Simulation summary

| compound | symmetry | method | ΔH$_{f}$ [eV atom⁻¹] |
|---|---|---|---|
| Ti13O15 | Pm-3n | r2SCAN | -2.85 |
| BeGaPTe | No. 160 | r2SCAN+rVV10 | -0.47 |
| VRh$_{4}$Zn$_{4}$Ga | No. 38 | r2SCAN | -0.45 |
| Sm$_{2}$Zr$_{2}$O$_{5}$S$_{2}$ | No. 139 | r2SCAN | -3.37 |
| Mg$_{32}$CrV$_{7}$O$_{40}$ | No. 10 | r2SCANh | -2.87 |
| CdZn$_{2}$S$_{3}$ | No. 36 | HSE06 | -0.90 |
| CoSn-type PtTl | - | r2SCAN-L | -0.13 |
| Li$_{4}$Zn$_{3}$S$_{5}$ | No. 115 | r2SCAN | -1.22 |